Calculated properties

When a Ga atom (neighbours O at 1.85, 1.88 and 1.91 Å; nearest metal Ga at 3.00 Å; 2.28 Å from the defect) with the most spin in its sphere at an O vacancy holding one H (charge 0; as H on metal; the missing O was bonded to 1 In, 1 Ga and 1 Zn; nearest metals In at 1.9 Å, Zn at 2.1 Å, Ga at 2.3 Å, In at 3.3 Å and In at 3.4 Å) in a-InGaZnO (In:Ga:Zn = 2:3:1) is calculated with LAK on r2SCAN geometries (remark: a learned potential made the glass; it may ionize in a larger cell; this form is never the stable one in HSE06), the net s spin on the atom (in its PAW sphere) is 0.181 electrons, the net p spin on the atom (in its PAW sphere) is 0.136 electrons and the net d spin on the atom (in its PAW sphere) is -0.004 electrons. We ran r2SCAN with semicore states on an O atom (bonded to 2 Ga and 1 Zn at 1.82 to 1.99 Å) in am-InGaZnO4 (defect-free, quenched sample 1) (remark: such values missed their lab check; a learned potential made the glass) and found that its quadrupole coupling C_Q of ¹⁷O is 5.36 MHz. We ran ωB97M-V//ωB97X-D3(BJ) on the gas-phase ion-pair formation e⁻ + GeMe3(OtBu) → GeMe2(OtBu)⁺ + CH3⁻ + e⁻ (remark: not checked against measurements) and found that its thermochemical threshold energy at 0 K is 9.42 eV. We ran transition-state theory on r2SCAN+rVV10 on the reaction O-H* + Zr(NMe2)4 → O-Zr(NMe2)3* + HNMe2 (Zr(NMe2)4 = tetrakis(dimethylamido)zirconium) at a full inhibitor layer of bis(dimethylamino)dimethylsilane (bound by SiMe2(NMe2)2 + H* → SiC4H12N* + C2H7N; 2.1 per nm²) on amorphous SiO2 with 4.1 OH/nm² (1.45 nm² cell, gas at 10 Pa) (remark: not checked against measurements; one patch of a glass that a learned potential made; the slab has a lower form; with estimated vibrations) and found that its Arrhenius activation energy of the reaction from the adsorbed state (250 °C) is 0.48 eV, its log10 of the prefactor of the reaction from the adsorbed state in s⁻¹ (250 °C) is 10.0, its log10 of the rate constant of the reaction from the adsorbed state in s⁻¹ (250 °C) is 5.4, its log10 of the reverse rate constant in s⁻¹ (250 °C) is 3.5 and its log10 of the reaction probability per collision (250 °C) is -7.7. When the gas-phase reaction Sr(OH)2 → Sr(OH) + OH is calculated with a collision-limit estimate on ωB97M(2)//PBE0-D3(BJ) (remark: not checked against measurements), the log10 of an upper bound on the high-pressure rate constant in s⁻¹ (200 °C) is -30.3, the log10 of an upper bound on the high-pressure rate constant in s⁻¹ (300 °C) is -22.1 and the log10 of an upper bound on the high-pressure rate constant in s⁻¹ (400 °C) is -16.3. We ran LDA + Landauer transport on the hcp Ru(0001) / L10 TiAl(101) junction (listed from the bottom up, matched at 4:2 surface cells, strained by up to 2.7%, close-packed rows parallel) (remark: the same calculation in r2SCAN missed its lab check on sharp joins of pure metals; an idealized interface; its magnetic state is unsure) and found that its specific resistance of one spin channel alone (spin up) is 2.01 fΩ m² and its specific resistance of one spin channel alone (spin down) is 2.01 fΩ m². When the reaction CHCCH* + O* → CHCC* + OH* on the Mo(111) surface is calculated with rev-vdW-DF2, the C-H distance in the transition state (breaking bond) is 1.41 Å, the H-O distance in the transition state (forming bond) is 1.37 Å, the magnitude of the transition state's imaginary frequency (rigid slab) is 1431 cm-1, the net Bader charge on the adsorbate in the transition state is -2.52 e and the zero-point correction to the forward barrier is -0.15 eV. We ran RPBE//rev-vdW-DF2 on CH3CH2CHC* → CH3CHCHC* + H* on the Si-terminated Mo3Si(110) surface and found that its activation barrier from the adsorbed reactant is 1.26 eV.